{"formula": "a-InGaZnO4 model prepared by cooling at 270 K/ps", "case": "Ga atom (bonded to 4 O at 1.82 to 1.89 Å) (the higher in coupling of 2 such), melt-quench model no. 8, without defects", "xc": "r2SCAN meta-GGA", "remark": "such values missed their lab check; a learned potential made the glass", "quadrupole coupling C_Q of ⁷¹Ga [MHz]": 20.1, "field-gradient asymmetry η": 0.48}